Simulation summary

| crystal | case | theory | remark | isotropic ²⁷Al HFCC [MHz] | ²⁷Al anisotropic hyperfine constant b (A∥ = a + 2b) [MHz] |
|---|---|---|---|---|---|
| AlN (aluminum nitride) | Sc$_{Al}$–Mg$_{Al}$ complex, charge 0, spin 1/2, about Cs symmetry, nucleus: Al with 4 N at 1.87 to 1.90 Å, 1.9 Å from the atom with the most spin | DD-PBE0 on HSE06 geometries | the isotropic part lacks core polarization | -24.2 | 0.83 |